DFT results

According to r2SCAN+U, Sr2VF7 in P2_1/c has an electron band mass of 39.00 mₑ.
According to r²SCAN, RhPd2Pt6 in C2/m has a bare plasma frequency ωpl of 7.02 eV, a Fermi velocity vF (rms) of 4.98 ×10⁵ m/s, a ρλ of 5.53 ×10⁻¹⁶ Ω m², a minimum plasma frequency of 6.54 eV, a ħω_p (max) of 7.33 eV and a ρλ along the most favorable axis of 5.02 ×10⁻¹⁶ Ω m².
At the r2SCAN+rVV10 level, C12H16INO2S in P2_1 shows a m*_DOS (electrons) of 3.8 mₑ, an effective density of states at the conduction band edge at 300 K of 1.9e+20 per cm³, an energy offset of the second conduction band from the first of 0.15 eV, a hole effective mass of 17 mₑ, a hole DOS effective mass of 12 mₑ and a Nv at 300 K of 1e+21 per cm³.
At the r²SCAN level, ScRu2Ga2 in P4/mbm shows a mean imaginary part of the interband dielectric function from 800 to 2500 nm of 35.
At the r²SCAN level, V12Zn3Ga in Pmmm shows a DOS at the Fermi level of 1.00 per eV per atom.
At the r²SCAN level, SrCaMg4 in F-43m shows a Re εr at 633 nm wavelength of -14 and an imaginary part of the dielectric function at 633 nm of 5.4.
At the r²SCAN level, Zr2ZnGa3 in R-3m shows a formation energy from the elements of -0.56 eV per atom.
At the r²SCAN level, W2FePt in P4/mmm shows a DOS at the Fermi level of 0.47 per eV per atom.